hybrid DFT (HSE06) gives SnGeSeTe (P21/m) (+1% uniaxial strain along [010]) (remark: doubtful: the step to a band edge, which was taken from another method's bands, may not hold here) a calculated minimum direct energy gap of 0.864 eV.
DFT-LDA gives Cd2SnNa2Te4 (C2/m) an E_f of -0.5 eV atom⁻¹.
DFT (r2SCAN) predicts that In2Ni6C (Fm-3m) has a calculated energy gap of 0.0 eV.
DFT (r2SCAN) predicts that Ni2La2GeSi (P-6m2) has a lowest ω_opt(Γ) (< 0 if imaginary) of 74.63 1/cm.
SevenNet-l3i5 (machine-learned potential) predicts that Al3CoRu2 (P4/mmm) has a polycrystalline shear modulus in the Voigt-Reuss-Hill approximation of 80.05 GPa, a Young's modulus (Voigt–Reuss–Hill average) of 212.7 GPa, an elastic constant C11 of 324.7 GPa, an elastic constant C12 of 143.6 GPa, an elastic constant C13 of 149.2 GPa and an elastic constant C33 of 327.7 GPa.
r2SCAN+rVV10 predicts that W4SeTe7 (Cm) (remark: without LO-TO splitting) has a top zone-centre optical mode of 264 1/cm.
N12 gives Sn8Cu2AuNi (I4/mmm) an E_f of -0.1 eV atom⁻¹.
r2SCAN+D3(BJ) predicts that Sn2SiS3Se3 (P3m1) has an E_f of -0.5 eV atom⁻¹.
DFT (r2SCAN) gives InSc4YN6 (P-3m1) a θ_D^el of 726.3 K.
DFT (r2SCAN) predicts that Zn3Cd2Se4Te (Imm2) has an E_f of -0.7 eV atom⁻¹.
DFT (PBEsol) gives Pb2CaMoO6 (C2/m) a V/N of 14 Å^3/atom.
DFT (r2SCAN) gives K3Rb3TeS2Se3 (R3) (+1.5% [1-100] uniaxial strain, lateral dimensions fixed) a calculated energy gap of 1.1 eV.